Formula & Symmetry & System & Theory & Remark & Result \\
\hline
Ta16Ni3Si4 & P422 & interstitial He & r2SCAN & in a cell of 23 atoms & binding energy for single-He insertion -2.27 eV; ΔV_rel(He_i) 3.4 Å³ \\
Zr3C2Bi2 & R-3m & He_i center & r2SCAN & in a cell of 21 atoms & binding energy for single-He insertion -0.19 eV; ΔV_rel(He_i) 131.9 Å³ \\
Lu2OsAl3 & P63/mmc & interstitial He & r2SCAN & in a cell of 12 atoms & binding energy for single-He insertion -2.22 eV; ΔV_rel(He_i) 6.3 Å³ \\
ZrCuGe2 & P4/nmm & interstitial He & r2SCAN & in a cell of 16 atoms & binding energy for single-He insertion -2.70 eV; ΔV_rel(He_i) 7.9 Å³ \\
Pt2Gd4N & Fd-3m & He_i center & r2SCAN & in a cell of 28 atoms & binding energy for single-He insertion -1.79 eV; ΔV_rel(He_i) 1.3 Å³ \\
Zr6Mg2N9 & Cmcm & He_i center & r2SCAN & - & binding energy for single-He insertion -2.57 eV; ΔV_rel(He_i) 4.1 Å³; ΔM_tot of the cell on adding one He atom 0.00 μB \\
AlCd2Pt5Si7 & R3m & He_i center & r2SCAN & - & binding energy for single-He insertion -1.11 eV; ΔV_rel(He_i) 2.8 Å³; ΔM_tot of the cell on adding one He atom 0.00 μB \\
Ru2SrBaRa2O9 & P63/mmc & He_i center & r2SCAN & in a cell of 30 atoms & binding energy for single-He insertion -0.76 eV; ΔV_rel(He_i) 7.2 Å³ \\
Zr9Ga2C6 & P2/m & interstitial He & r2SCAN & - & binding energy for single-He insertion -1.99 eV; ΔV_rel(He_i) 4.2 Å³; ΔM_tot of the cell on adding one He atom 0.00 μB \\
Hf3Sc4N8 & I4/mmm & He_i center & r2SCAN & - & binding energy for single-He insertion -0.70 eV; ΔV_rel(He_i) 3.6 Å³; ΔM_tot of the cell on adding one He atom 0.00 μB \\
Ni3SiP12 & R-3 & interstitial He & r2SCAN & - & binding energy for single-He insertion -0.14 eV; ΔV_rel(He_i) 1.0 Å³; ΔM_tot of the cell on adding one He atom 0.00 μB \\
Al8CO4N4 & P3 & He_i center & r2SCAN & - & binding energy for single-He insertion -0.58 eV; ΔV_rel(He_i) 2.6 Å³; ΔM_tot of the cell on adding one He atom 0.00 μB \\
Zr2Se & Pnnm & He_i center & r2SCAN & - & binding energy for single-He insertion -1.91 eV; ΔV_rel(He_i) 5.7 Å³; ΔM_tot of the cell on adding one He atom 0.00 μB \\
nickelphosphide (Ni3P) & - & He_i center & r2SCAN & - & binding energy for single-He insertion -3.90 eV; ΔV_rel(He_i) 7.6 Å³; ΔM_tot of the cell on adding one He atom 0.00 μB \\
Al5RhTi & P4/mmm & He_i center & r2SCAN & in a cell of 14 atoms & binding energy for single-He insertion -1.65 eV; ΔV_rel(He_i) 4.5 Å³ \\
Al8ZrC7 & R-3m & He_i center & r2SCAN & - & binding energy for single-He insertion -1.84 eV; ΔV_rel(He_i) 3.2 Å³; ΔM_tot of the cell on adding one He atom 0.00 μB \\